First-principles data

Crystal & Space group & Method & Result \\
\hline
Ag2LiInBr2Cl4 & P1 & DFT-r2SCAN & crystal density 4.170 g/cm^3; mean nearest-neighbor separation 2.588 Å; a-axis lattice constant 6.668 Å; unit cell dimension b 6.709 Å; c-axis length 7.529 Å; ⟨d⟩ from the Ag site to its 6 NNs 2.797 Å \\
CuHg2InSe4 & I-42m, #121 & DFT-HSE06 & calculated minimum direct band gap 0.306 eV; hole effective mass mh* harmonically averaged over directions 0.087 m0 \\
Sr2BiSbO6 & R-3, #148 & DFT-PBEsol & lowest zone-centre optic mode frequency (negative when imaginary) 75.49 cm^-1; average electronic part of the relative permittivity 5.133; direction-averaged n(0) 2.266; extraordinary minus ordinary refractive index -0.101 \\
TiNiSb & F-43m, #216 & DFT-PBEsol & λ 0.534; mean free path of electrons at 300 K 2.227 nm \\